Computed values

Compound, Symmetry, System, Theory, Remark, Substitution energy [eV]
1T-titanium(IV) selenide, #164, "Cd atom occupying a Ti lattice site, 1 in 9", r2SCAN+D3(BJ)-ATM, -, 4.05
BiCoAsO5, #2, "Sb atom occupying a Bi lattice site, 1 in 4", r2SCAN, -, -0.02
D019 SnTi3, -, "Ni atom occupying a Sn lattice site, 1 in 6", r2SCAN, -, 1.48
BaCa2Mg, P4/mmm, "Cu substituting for Mg, 1 in 8", r2SCAN, -, 0.45
LiNbO3-type ZnTiO3, R3c, "Ru substituting for Zn, 1 in 8", PBEsol, -, 2.00
NiAs-type titanium(II) selenide, #194, "I atom occupying a Se lattice site, 1 in 18", r2SCAN, -, 2.34
MoAl5, R-3c, "Bi substituting for Mo, 1 in 8", rev-vdW-DF2, doubtful: it includes the strain energy of another functional's geometry, 4.97
Si7C4Ge3, #1, "P atom occupying a C lattice site (site 1 of 4), 1 in 8", LDA, doubtful: it includes the strain energy of another functional's geometry, 0.35
Rh5TiSc2B2, #127, "P atom occupying a B lattice site, 1 in 8", BLYP, doubtful: it includes the strain energy of another functional's geometry, 0.02
SnZrS3Se, #31, "Ga atom occupying a Sn lattice site, 1 in 4", mBEEF, doubtful: it includes the strain energy of another functional's geometry, 0.76
CaLaBi6, P4/mmm, "Si substituting for Bi (next to 8 Bi and 4 Ca), 1 in 24", r2SCAN+SOC, doubtful, 1.21
1T-hafnium(IV) selenide, -, "Pb atom occupying a Hf lattice site, 1 in 9", SCAN, doubtful: it includes the strain energy of another functional's geometry, 4.78